First-principles data

Q: What does GGA-PBE give for Gd2MnAlO6 (R-3, #148)?
A: The magnetic moment is 1.80 μ_B/atom.